Computed values

| Crystal | Case | Method | Remark | Length of the new Cl-Sn bond in the product [Å] | Length of the new P-O bond in the product [Å] |
|---|---|---|---|---|---|
| bare (110) surface of rutile SnO2 | ligand transfer O* + PCl3 → O-PCl2* + Cl*, which hands Cl to a top Sn atom (originally bonded to 5 O), 1.29 nm² cell | r²SCAN+rVV10 | sensitive to the slab's thickness | 2.36 | 1.59 |